{"formula": "Ni3Sn", "sg": "#166", "xc": "DFT-PBEsol", "average DOS within approximately ±0.2 eV of the Fermi level [states/eV per atom]": 1.451, "average Fermi velocity [10⁵ m/s]": 1.767, "spin polarisation near the Fermi level [%]": -59.39, "maximum local spin moment [μB]": 0.635}
{"formula": "NbWSSe3", "sg": "#156", "xc": "GFN1-xTB (tight binding)", "remark": "doubtful: it relaxed to a cell whose proportions differ from the given one's by over 8%", "average DOS within approximately ±0.2 eV of the Fermi level [states/eV per atom]": 0.801}
{"formula": "Pd6GeSi2", "sg": "P-62m", "case": "+0.5% uniaxial strain along [11-20]", "xc": "DFT (LDA)", "average DOS within approximately ±0.2 eV of the Fermi level [states/eV per atom]": 0.230}
{"formula": "RuFe5Pt2", "sg": "#65", "case": "+1.5% shear strain between [100] and [010]", "xc": "revPBE", "average DOS within approximately ±0.2 eV of the Fermi level [states/eV per atom]": 1.302, "spin polarisation near the Fermi level [%]": -14.02, "maximum local spin moment [μB]": 2.829}
{"formula": "WVSeTe3", "sg": "#156", "case": "on the lattice of WMoSeTe3", "xc": "DFT-PBE", "remark": "doubtful", "average DOS within approximately ±0.2 eV of the Fermi level [states/eV per atom]": 0.285, "spin polarisation near the Fermi level [%]": -39.56}
{"formula": "PbSnO2Se", "sg": "#123", "xc": "PW91", "remark": "doubtful", "average DOS within approximately ±0.2 eV of the Fermi level [states/eV per atom]": 0.119}
{"formula": "AuAgSn8", "sg": "#21", "case": "on the lattice of AuCuSn8", "xc": "DFT-PBE", "remark": "doubtful", "average DOS within approximately ±0.2 eV of the Fermi level [states/eV per atom]": 0.473}
{"formula": "TlSbPBr", "sg": "#160", "case": "+1.6% biaxial strain in the (0001) plane, other dimensions held", "xc": "DFT-PBEsol", "average DOS within approximately ±0.2 eV of the Fermi level [states/eV per atom]": 0.115, "energy relative to the unstrained structure [meV/atom]": 3.451, "mean in-plane normal stress in the tension-positive convention [GPa]": 1.265}